SnNiCuAg (space group Ama2, #40), (010)-oriented surface, 8.9 Å thin film by hybrid DFT (HSE06) → work function Φ 4.40 eV
Ga8SeS7 (space group Cm) by PET-OMat-S+D3(BJ) (machine-learned potential) → bulk modulus B0 36 GPa
HgZnMg2Te4 (space group Pm, #6) by hybrid DFT (HSE06) → V/N 32.8 Å^3/atom
La4PSeS2 (space group I-4m2, #119) by DFT (PBEsol) → enthalpy of formation -2.05 eV atom⁻¹
InHf4GeN2 (space group P-6m2, #187) by DFT (r2SCAN) → mean density of states in a window of roughly ±0.4 eV centred on EF 0.359 states/eV per atom
BiZrHf (space group I4mm, #107), neutral Bi vacancy, 27-atom supercell, referenced to the pure elements by r2SCAN+SOC (remark: doubtful: it includes the strain energy of another functional's geometry) → defect formation energy 3.06 eV
Sc2InSe (space group R-3m) by HISS → mean density of states in a window of roughly ±0.2 eV centred on EF 0.421 states/eV per atom, average Fermi velocity 5.265 10⁵ m/s
VGdO4 (space group I41/amd, #141), (100)-oriented surface, 10.8 Å thin film by hybrid DFT (HSE06) → maximum local spin moment 6.939 μB
NiCo2Rh (space group P3m1, #156) by SevenNet-0 (machine-learned potential) → G_VRH 58.13 GPa, Young's modulus (Voigt–Reuss–Hill average) 160.3 GPa, elastic stiffness constant C11 326.2 GPa, elastic stiffness constant C12 214.0 GPa, elastic stiffness constant C13 137.5 GPa, elastic stiffness constant C33 350.9 GPa
NiBa3Sb2O9 (space group P-3m1, #164), neutral Ba vacancy (site 1 of 2), 30-atom supercell, referenced to the pure elements by BEEF-vdW (remark: doubtful: it includes the strain energy of another functional's geometry) → defect formation energy 8.34 eV
PbO (space group P212121, #19), (100)-oriented surface, 7.9 Å thin film by DFT (r2SCAN) → calculated band gap 1.86 eV; vs experimental value: bulk PbO (tetragonal, P4/nmm): band gap 1.9 eV (indirect)
InAg (space group P21/m, #11), (100)-oriented surface, 9.7 Å thin film by DFT (PBEsol) → surface formation energy 0.61 J/m2
Hg3CdS2Te2 (space group R3m, #160), As-on-S substitution (site 2 of 2), x_As = 12.5% by DFT (r2SCAN) → unit-cell parameter a 4.407 Å, c 43.79 Å, ⟨dNN⟩ (dopant site, 4-fold coordination) 2.565 Å, change in average atomic volume 0.536 %
GaAgSc (space group P31m, #157) by DFT (r2SCAN) → mean density of states in a window of roughly ±0.4 eV centred on EF 0.439 states/eV per atom
MoTaCN (space group P-3m1, #164), P-on-C substitution, 1/8 substitution by hybrid DFT (HSE06) (remark: doubtful: it includes the strain energy of another functional's geometry) → energy of substitution 0.13 eV
TaMo3 (space group P4/nmm) by DFT (PBEsol) → enthalpy of formation -0.13 eV atom⁻¹